First-principles data

rev-vdW-DF2 gives adsorbed SiCl₄ on the Si-terminated (111) surface of NiSi₂ at a preadsorbed Si coverage of 13.0 atoms nm⁻² (1.15 nm² cell) a longest Cl-Si bond length within the adsorbate of 2.04 Å. rev-vdW-DF2 predicts that SiCl₄ on the N(CH₃)₂-modified NbSi₂(101̄2) slab (silicon termination, initial N(CH₃)₂ surface density 3.3 per nm²) (1.53 nm² cell) (remark: the search may have missed a lower arrangement of the layer) has a longest Cl-Si bond length within the adsorbate of 2.04 Å. rev-vdW-DF2 gives SiH₂Cl₂ on Si-terminated tetragonal WSi₂(112) with 14.5 preadsorbed O atoms per nm² (1.24 nm² cell) (remark: the surface itself rearranges; it may split as it lands; the layer has a lower arrangement that the search missed; may include a further rebuilding of the surface) a longest Cl-Si bond length within the adsorbate of 2.08 Å and a Si-H bond length within the adsorbate of 1.48 Å. rev-vdW-DF2 predicts that SiH2Cl2 adsorbed on Ni/Si-terminated NiSi(111) precovered with 2.6 PF3 per nm² (1.16 nm² cell) has a longest Cl-Si bond length within the adsorbate of 2.06 Å and a longest Si-H bond length within the adsorbate of 1.49 Å. rev-vdW-DF2 gives SiH2Cl2 adsorbed on Si-terminated PtSi(011) (axes b < a < c) precovered with 5.1 F per nm² (1.58 nm² cell) a longest Cl-Si bond length within the adsorbate of 2.07 Å and a longest Si-H bond length within the adsorbate of 1.49 Å.